DFT results

When the reaction Mo(N(CH3)2)* → Mo(CH3NCH2)* + H* on Mo/Si-terminated tetragonal MoSi2(110) is calculated with RPBE//rev-vdW-DF2 (remark: this method puts whole depositions too far uphill), the reaction energy for separately adsorbed reactants and products is 0.76 eV.
We ran optB88-vdW//rev-vdW-DF2 on the reaction Rh(acac)(cod)* → Rh(CH3C(O)CHC(CH2)O)(cod)* + H* on Rh(211) precovered with 7.9 NH per nm² (1.78 nm² cell, acac: acetylacetonate, cod: 1,5-cyclooctadiene) (remark: the same calculation in rev-vdW-DF2 missed its lab check on clean surfaces' barriers; any barrier to entering the layer is left out) and found that its transition-state energy relative to the gas-phase reactant is -0.44 eV.
We ran DFT-LDA on Mg-Ta co-doped m-HfO<sub>2</sub> (P21/c), 3.12 cat% Mg and 6.25 cat% Ta (fully relaxed Hf<sub>29</sub>Ta<sub>2</sub>MgO<sub>64</sub> supercell, one special quasi-random structure) (remark: not checked against measurements) and found that its energy above the polar orthorhombic phase (Pca2_1) is -48.4 meV per formula unit.
We ran r²SCAN on r²SCAN+rVV10 geometries on a surface O atom (bonded to 4 La; 0.8 Å below the adsorbate-free surface's top heavy atom) beside reacted HCOOH (split into CHO2 (on La) and H (on O)) on bare (0001)-oriented slab of hexagonal La<sub>2</sub>O<sub>3</sub> (at a coverage of 0.83/nm²) (remark: other products may be lower) and found that its atoms-in-molecules (AIM) charge on O in the ground state is -1.36 e.
We ran r²SCAN on a Sc-on-Nb substitution in hexagonal N1 Nb1 in P-6m2, no. 187 (Δμ<sub>i</sub> ≤ 0 and vacancy E<sub>f</sub> ≥ 0 as the only bounds on the rich limits, no limits from other compounds) (remark: not checked against measurements) and found that its Sc impurity formation energy in the Nb-rich limit, referenced to bulk Sc is -0.08 eV and its Sc impurity formation energy in the N-rich limit, referenced to bulk Sc is -2.74 eV.
When a Sn-on-S substitution in triclinic Ge4 S1 Se3 in P-1, no. 2 (chemically ordered alloy) is calculated with HSE (remark: a further charge may be stable; a charge may not be stable), the max. stable charge state q is 4 e.
We ran optB88-vdW on rev-vdW-DF2 geometries on an ordered monolayer of the phosphonic acid C12H27O3P (R-PO(OH)2 → RPO3H* + ½ H2, R = dodecyl) on pristine (0001) facet of Re (molecular coverage 4.36 nm⁻², 2 per periodic cell) (remark: this kind of calculation missed its lab check; such changes were mostly too negative; noisy by about 0.05 eV) and found that its work function shift ΔΦ on coating is -2.56 eV.
When the first intermediate in the aqueous cleavage of the Si-O bond of SiF3-OSiH3 (a cluster model of SiO2) by HF2⁻ (no further explicit waters, etchant at 1 mol/L, associative path; at this point: adduct) is calculated with ωB97M-V/SMD//B3LYP-D4, the bond order (Wiberg) of the Si–O linkage to the departing fragment is 0.64, the IAO-derived charge of the silicon center is 2.06 e and the partial charge on the leaving oxygen from intrinsic atomic orbital analysis is -0.99 e.
When an O atom (neighbours Zn at 1.82 Å (which has 3 O), Zn at 1.93 Å (4 O), Zn at 1.95 Å (5 O); 3.61 Å from the defect) at an O vacancy (charge +2; the missing O was bonded to 2 Ga and 2 Zn; nearest metals Zn at 2.1 Å, Ga at 2.5 Å, Ga at 2.6 Å, Ga at 2.6 Å and Zn at 2.7 Å) in amorphous gallium-zinc oxide (1:2 Ga:Zn) is calculated with r²SCAN ΔSCF (remark: not checked against measurements; a learned potential made the glass; without the cell's charged background, about 0.2 eV higher per unit of positive charge), the XPS chemical shift ΔE<sub>b</sub> of the O 1s level relative to its mean in the defect-free film is -0.94 eV.
We ran r²SCAN on r²SCAN+rVV10 geometries on an N atom (in C4H10N; bonded to 2 C, and to Ti of the surface) of the adsorbed product of the step Ta(NtBu)(NEt2)3 → Ta(NtBu)(NEt2)2* + NEt2* on clean TiN(100) (at a coverage of 0.86/nm²) (remark: the product may have lower forms; the hole is probably overscreened in this small cell) and found that its N Bader charge (core-hole state, incl. hole charge) is -1.18 e and its screening electrons gained by the adsorbate with the core hole (Bader count, which overstates charge transfer) is 0.60.
When a Zn atom (bonded to 4 O; 2.23 Å from the defect) at an O vacancy with one H 4.2 Å away (charge -1; as H on metal; the missing O was bonded to 2 In, 1 Ga and 1 Zn; the metals nearest to the vacant site are In at 1.6 Å, In at 2.0 Å, Zn at 2.2 Å, Ga at 3.3 Å and Ga at 3.4 Å) in amorphous form of InGaZnO<sub>4</sub> is calculated with LAK on r²SCAN geometries (remark: such values missed their lab check; a learned potential made the glass; metals trap two of the electrons, and in HSE06 such forms are almost never as stable as charge +1; the sign means little, as η is near 1), the ⁶⁷Zn NMR quadrupolar coupling parameter C_Q is 30.8 MHz.
We ran HSE06-D3(BJ)//r²SCAN+rVV10 on the reaction AlCl3(g) + H* → AlCl2* + HCl(g) (exchange with a surface group; the molecule's Cl atom bonds to the surface group's H atom, and the rest of the molecule stays on the surface) at a surface N adatom on GaN(0001)-(2×2):H with N adatoms (periodic surface cell, 1.05 nm²) (remark: not checked against measurements) and found that its E<sub>ads</sub> before reaction (negative = bound) is -3.77 eV and its energy change on going from the separated reactants to the separated products is 0.08 eV.
We ran r²SCAN-D4//ωB97X-D3(BJ) on the gas-phase oxidative addition Ru(tmm)(CO)2 + Cl2 → Ru(tmm)Cl2(CO)2 (tmm: trimethylenemethane) (remark: the same calculation in ωB97M-V missed its lab check on transition metals' reaction enthalpies; a species has a lower, rearranged form) and found that its ΔH of reaction at 298 K is -189.3 kJ mol⁻¹.
When a 3-atom Fe cluster on bare ZrN(100) (lowest flat-lying form) is calculated with r²SCAN+rVV10 (remark: its magnetic state differs between methods), the r<sub>min</sub>(Fe-Fe) within the cluster is 2.46 Å, the nearest-neighbor distance to a surface N atom is 1.89 Å, the Bader charge transfer from the cluster to the support (positive when the cluster loses electrons) is -0.30 e, the total Hirshfeld spin moment of the cluster is 9.4 Bohr magnetons and the binding energy of the cluster to the surface, relative to the free cluster in the same frozen geometry (positive if bound) is 6.83 eV.
We ran r²SCAN + Landauer transport on Mo-for-Ni substitution at the (011) twin boundary of MnP-structure NiSi (segregant areal density 1.51 nm^-2) (remark: this method missed its lab check on pure metals' clean boundaries; may not be converged) and found that its solute-induced increase in specific grain boundary resistance is 0.14 fΩ m², its resistance-area product is 1.98 fΩ m², its 1 − T̄ (T̄ = mean electron transmission probability) is 52.7 % and its Landauer conductance divided by cross-sectional area is 0.2662 ×10¹⁵ S/m².
When the reaction CH3CH2OH* → CH3CH2O* + H* on Ru(0001) precovered with 2.5 acac per nm² (1.59 nm² cell, acac: acetylacetonate) is calculated with rev-vdW-DF2 (remark: not checked against measurements; an adsorbed state may be short-lived), the reaction energy for separately adsorbed reactants and products is -0.39 eV.